Simulation summary

compound  symmetry  method  result
Mg6STe5  P3m1  DFT-PBEsol  min. optical phonon freq. at Γ (imag. as negative) 22.77 cm^-1; one-third of the trace of the high-frequency dielectric tensor 5.433; strong-absorption onset (α = 10 μm⁻¹) 3.476 eV; reflectivity R(λ = 589 nm) 21.32 %; real part of the complex refractive index at 589 nm 2.714; extinction coefficient k at 589 nm 0.053
Cd3ZnS2Te2  Pm  Stillinger-Weber (force field)  min. optical phonon freq. at Γ (imag. as negative) 70.70 cm^-1
CsTlNaYCl6  F-43m  PET-OMAD-S (machine-learned potential)  min. optical phonon freq. at Γ (imag. as negative) -56.67 cm^-1
silver antimony sulfide  P4mm  MACE-MPA-0 (machine-learned potential)  min. optical phonon freq. at Γ (imag. as negative) -28.29 cm^-1